Computed values

When cubic Au1 Ca2 N1 [Fm-3m, cubic] is calculated with DFT (PBE), the lowest optical phonon at the zone centre (negative if imaginary) is -157.4 cm⁻¹.